formula	space group	system	method	remark	result
ordered CoNi$_3$Si$_{0.5}$Ge$_{1.5}$	Pm, monoclinic	neutral Co vacancy (V$_{\mathrm{Co}}$) (next to 5 Ge and 8 Ni), cell size N$_{atoms}$ = 24	LDA	-	DOS near E$_F$ (about ±0.4 eV) 0.570 states/eV per atom
SrCd2SbBi	Cm	-	GGA-PBEsol	-	volume 30.6 Å3/atom
Gd$_2$Ge$_2$O$_7$	P1, triclinic	Ga on the Ge site (Ga$_{\mathrm{Ge}}$) (site 4 of 4), 1-in-8 replacement	GGA-PBEsol	-	total magnetic moment per cell 55 Bohr magnetons; maximum local spin moment 6.883 Bohr magnetons
Ba$_2$MgAu(11$\bar{2}$0) surface	R3m, rhombohedral	d$_{slab}$ = 14.2 Å	HISS	-	DOS near E$_F$ (about ±0.2 eV) 0.750 states/eV per atom
MgCdZn$_4$O$_6$	P3, trigonal	-	evGW0@r²SCAN	-	calculated largest gap near E$_F$ 2.245 eV; calculated HOMO-LUMO gap 2.245 eV
CaAuIn	Pnma	-	LDA (VWN)	-	DOS near E$_F$ (about ±0.4 eV) 0.469 states/eV per atom
ordered MgHf$_{0.5}$Zr$_{0.5}$RhGa	P$\bar{4}$m2, tetragonal	-	HSE	-	DOS near E$_F$ (about ±0.4 eV) 0.354 states/eV per atom
Ag$_2$ZrCl$_6$	R$\bar{3}$, rhombohedral	-	GGA-PBEsol	-	static k value 11.5
ordered Hf$_{0.5}$Ti$_{0.5}$S$_2$(100) surface	P2$_1$, monoclinic	d$_{slab}$ = 11.6 Å	LDA	-	electron affinity (EA) 5.73 eV
La$_8$As$_5$S$_3$	R$\bar{3}$m, rhombohedral	-	MACE-MPA-0 (machine-learned potential)	-	enthalpy of formation -1.83 eV/atom
VRuO$_3$(010) surface	P$\bar{1}$, triclinic	d$_{slab}$ = 12.7 Å	r²SCAN	doubtful	mean NN distance 1.910 angstrom; film thickness measured between the outermost atomic centers 12.30 angstrom; minimum interatomic distance 1.707 angstrom
Mg$_2$Ru$_2$P	C2/m, monoclinic	neutral O interstitial defect (O$_{\mathrm{i}}$), 30-atom cell, chemical potentials of the pure elements	HSE	doubtful: it includes the strain energy of another functional's geometry	formation energy E$_f$ -2.11 eV
Pt$_7$Cu$_4$(010) surface	P$\bar{1}$, triclinic	d$_{slab}$ = 4.6 Å	GGA-PBEsol	-	DOS near E$_F$ (about ±0.2 eV) 1.237 states/eV per atom
In$_2$Ga$_4$Te$_5$Se	Cm, monoclinic	sheet, 2-layer	LDA	-	effective mass of electrons 0.22 m0
VMnFeAl	F$\bar{4}$3m, cubic	-	rev-vdW-DF2	-	DOS near E$_F$ (about ±0.2 eV) 0.748 states/eV per atom; mean magnitude of the group velocity on the Fermi surface 2.032 10⁵ m/s; degree of spin polarisation around E$_F$ -82.04 %; maximum local spin moment 0.817 Bohr magnetons
Hf3NbAl2C2	P3m1	neutral C interstitial, 32-atom cell	GGA-PBEsol	-	DOS near E$_F$ (about ±0.4 eV) 0.369 states/eV per atom